{"compound": "BiS2Ti", "space_group": "No. 187", "method": "r²SCAN", "lowest optical phonon at the zone centre (negative if imaginary) [cm⁻¹]": 46.12}
{"compound": "Bi4S3Sb2", "space_group": "No. 164", "method": "PET-OMat-S+D3(BJ) (machine-learned potential)", "volume [Å³/atom]": 28}
{"compound": "Ge2Si", "space_group": "No. 156", "system": "-0.75% biaxial strain parallel to (0001)", "method": "LDA", "energy relative to the unstrained cell [meV/atom]": 1.536, "mean in-plane stress, positive in tension [GPa]": -1.507}
{"compound": "In2Ga3As5", "space_group": "I-4m2", "lab value": "Ga0.6In0.4As (alloy, F-43m): band gap 0.9 eV (polycrystal, direct, n-type, extrapolated to 0 K, optical absorption)", "method": "HISS+SOC", "calculated band gap [eV]": 1.0}